1. CdSe₂Zn (P-4m2), (112) face: r²SCAN+rVV10 surface energy 0.50 J/m2
2. A15 Cr₃Si, (211) face, no spin: DFT (PBEsol) surface energy 3.31 J/m2
3. AlIn₂Sb₃ (I-4m2), (116) face: r²SCAN+rVV10 surface energy 0.61 J/m2
4. C₃MgO₉Sr₂ (P31c), (10-13) face: r2SCAN meta-GGA (remark: perhaps lowered by a distortion) surface energy 0.81 J/m2
5. rhombohedral FeLaO₃, (12-32) face: r2SCAN meta-GGA surface energy 1.17 J/m2
6. TiMnFe4 (P-3m1), (12-32) surface: r2SCAN meta-GGA surface energy 2.33 J/m2
7. GeMg₂N₄Sn (Pmn2₁), (210) face: r2SCAN meta-GGA surface energy 1.74 J/m2
8. BaCd₄Ge₃ (P4/mmm), (112) face: r2SCAN meta-GGA surface energy 0.60 J/m2
9. B2 OsTi, (111) face: r2SCAN meta-GGA surface energy 3.54 J/m2
10. GeMn₂V (Fm-3m), (331) face: r2SCAN meta-GGA surface energy 1.64 J/m2
11. As4S3 (Pnma), (001) surface: r²SCAN+rVV10 surface energy 0.19 J/m2
12. Ba₃Mo₂O₈ (C2/c), (001) face: r2SCAN meta-GGA (remark: perhaps lowered by a distortion) surface energy 0.56 J/m2
13. CaF2 (Fm-3m), (331) surface: r2SCAN meta-GGA surface energy 0.65 J/m2; vs measured: CaF2 (fluorite, Fm-3m): surface energy 0.45 J/m² (controlled cleavage)
14. BaMo₂O₆Sr (Fm-3m), (110) face: r2SCAN meta-GGA surface energy 1.41 J/m2
15. FeIrO₈Sr₄ (Cmmm), (010) face: r2SCAN meta-GGA surface energy 0.75 J/m2
16. BaS₄SiSr (P2₁/m), (001) face: r²SCAN+rVV10 surface energy 0.54 J/m2